DFT results

Calculations on a 2D sheet of 2H-PbI2 in P-3m1, No. 164 (thickness of 2 layers) with PBE+D3(BJ) yield a CBM effective mass of 0.26 m0.